Q: What does LAK on r2SCAN geometries give for a Ga atom (bonded to 4 O at 1.81 to 1.87 Å) in low-density non-crystalline InGaZnO$_{4}$ (mass density 5.53 g/cm³) (defect-free, quenched sample 4) (remark: such values missed their lab check; a learned potential made the glass)?
A: The quadrupole coupling C_Q of ⁷¹Ga is 19.2 MHz.

Task: estimate the r2SCAN+rVV10 result for the etch step (*Si)(*SiH)2SiH + HF(g) + HF(g) → (*Si)(*SiH)2SiF + HF(g) + H2(g) (HF replacing H, with a second HF as the proton's relay) on Si(110), with one H on each top Si atom (1.25 nm² cell) (remark: its k-points omit Γ, so the gap may be too wide).
Answer: lowest unoccupied level of the slab (after the step, with any gaseous product gone, relative to vacuum) -3.37 eV

Q: What does transition-state theory on ωB97M(2)//PBE0-D3(BJ) give for the gas-phase reaction Hf(OiPr)4 + HF → HfF(OiPr)3 + iPrOH (remark: not checked against measurements; the saddle lies below the separated products; the reactants first form a complex; the barrier from the reactants' complex may be much higher)?
A: The log10 of the rate per molecule in s⁻¹ under 100 Pa of the co-reactant (200 °C) is 5.7, the log10 of the rate per molecule in s⁻¹ under 100 Pa of the co-reactant (300 °C) is 4.9 and the log10 of the rate per molecule in s⁻¹ under 100 Pa of the co-reactant (400 °C) is 4.4.

Q: What does optB88-vdW//rev-vdW-DF2 give for the reaction Al(C$_{2}$H$_{5}$)I$_{2}$* → AlI$_{2}$* + C$_{2}$H$_{5}$* on Al-terminated γ-TiAl(110) (remark: the same calculation in rev-vdW-DF2 missed its lab check; the saddle has no imaginary mode on a rigid slab)?
A: The activation barrier from the adsorbed reactant is 0.26 eV and the energy of the transition state relative to the gas-phase reactant is -1.71 eV.

Q: What does RPBE ΔSCF on r2SCAN+rVV10 geometries give for a C atom (bonded to 3 H and O; C-O 1.45 Å; one of 2 alike) of intact adsorbed Hf(OMe)4 on Mo(110) with half a monolayer of O adsorbed at three-fold hollows in a (2×1) pattern (coverage 0.89 per nm²) (remark: its lab check passed, but had no case like this)?
A: The core-level C 1s binding energy (from the Fermi level, calibrated to one measured line) is 285.79 eV.

Task: estimate the DFT-r2SCAN result for a missing indium atom paired with nitrogen on the oxygen site (VIn–NO) in cubic In$_{2}$O$_{3}$ (charge +2, C1 symmetry, local vibrational mode: the 3rd highest of 3 found about its light atoms) (remark: its lab check passed, but had no case like this; the defect has a further local mode, which wasn't calculated).
Answer: isotope shift of the harmonic wavenumber (¹⁵N in place of ¹⁴N at the defect's N) -5.2 cm-1

Q: What does r2SCAN+rVV10 give for Pca2₁ HfO$_{2}$ with Sc on 12.5% and Ta on 12.5% of the cation sites (stress-free, one quasi-random Hf24Sc4Ta4O64 cell, uniform polarization reversal with oxygen crossing the cation planes, through Pbcm) (remark: this method missed its lab check; real films switch at far lower fields)?
A: The intrinsic coercive field from the path's steepest slope (forward) is 18.5 MV/cm and the intrinsic coercive field from the path's steepest slope (backward) is 17.7 MV/cm.

Q: What does transition-state theory on r2SCAN+rVV10 give for the reaction Mo(CO)6 → Mo(CO)5* + CO on dried a-SiO$_{2}$ with strained, exposed Si sites and 1.4 free OH/nm² (1.45 nm² cell, gas at 10 Pa) (remark: this method missed its lab check on sticking probabilities; one patch of a glass that a learned potential made; the slab has a lower form)?
A: The Arrhenius activation energy of the reaction from the adsorbed state (250 °C) is 1.30 eV, the log10 of the prefactor of the reaction from the adsorbed state in s⁻¹ (250 °C) is 13.4, the log10 of the rate constant of the reaction from the adsorbed state in s⁻¹ (250 °C) is 0.8, the log10 of the reverse rate constant in s⁻¹ (250 °C) is 8.4 and the log10 of the reaction probability per collision (250 °C) is -11.0.